Simulation summary

r²SCAN run on rock-salt HfN(100) slab (remark: on (100), O next to Hf, H to N) finished: EFS(H₂O dissociation, adjacent fragments, r²SCAN) = -0.80 eV
r²SCAN run on AlNi₆Fe(112) slab (P4/mmm) (remark: on (112), O next to Al and Ni, H to Ni) finished: EFS(H₂O dissociation, adjacent fragments, r²SCAN) = -1.47 eV
r²SCAN run on Ti₂GeSi₃(001) slab (Pmma) (remark: on (001), next to Ge and Ti) finished: EFS(H₂O dissociation, adjacent fragments, r²SCAN) = -0.07 eV
r²SCAN run on Ti3N4 (P-3m1), (0001) surface (remark: on (0001), O next to Ti, H to N) finished: EFS(H₂O dissociation, adjacent fragments, r²SCAN) = -1.02 eV
r²SCAN run on Ga₂Zn₆Ni₅(110) slab (I-43m) (remark: on (110), O next to Zn, H to Ni and Zn) finished: EFS(H₂O dissociation, adjacent fragments, r²SCAN) = -0.85 eV
r²SCAN run on HgTi₄Hf₂C₄Cl₃(0001) slab (P-3m1) (remark: on the Cl side of (0001), O next to Ti, H to C) finished: EFS(H₂O dissociation, adjacent fragments, r²SCAN) = -1.19 eV
r²SCAN run on CoNi3Si4 (Pm), (011) surface (remark: on the first side of (011), O next to Si, H to Co and Ni) finished: EFS(H₂O dissociation, adjacent fragments, r²SCAN) = -1.63 eV
r²SCAN run on V11S16 (P-1), (001) surface (remark: on the VS2 side of (001), O next to V, H to S) finished: EFS(H₂O dissociation, adjacent fragments, r²SCAN) = -0.24 eV